Simulation summary

When the (010) surface of BaMo2O2(P2O7)2 [P21/c] (ending in half a plane of O over half a plane of O, MoP, O, O, O, O, P, O, O, Ba, O, O, P, O, O, O, O, MoP, 2 O, 2 O and MoP) is calculated with r2SCAN+U, the surface relaxation Δz of the outer O atoms (relative to the slab center, outward positive) is 0.34 Å.